r2SCAN+rVV10 run on Na3AgCu2O6 [P-1] finished: shear elastic modulus = 37 GPa, elastic modulus (E) = 94 GPa
r2SCAN+rVV10 run on Cs2NaAu3As2 [R-3m] finished: shear elastic modulus = 7.9 GPa, elastic modulus (E) = 21.5 GPa
r2SCAN+rVV10 run on AcTh2H6 [I4/mmm] finished: shear elastic modulus = 32 GPa, elastic modulus (E) = 85 GPa
r²SCAN run on SrNi2As2 [I4/mmm] finished: shear elastic modulus = 33 GPa, elastic modulus (E) = 84 GPa
r²SCAN run on Nb3Co [Pm-3n] finished: shear elastic modulus = 84 GPa, elastic modulus (E) = 219 GPa
r²SCAN run on TiFeBe4 [P-3m1] finished: shear elastic modulus = 128 GPa, elastic modulus (E) = 290 GPa
GGA-PBE run on Cr3P3N8 [R-3m] finished: shear elastic modulus = 205.3 GPa, elastic modulus (E) = 491 GPa
r²SCAN run on W2Re3Co3B4 [Pm] finished: shear elastic modulus = 161.2 GPa, elastic modulus (E) = 421 GPa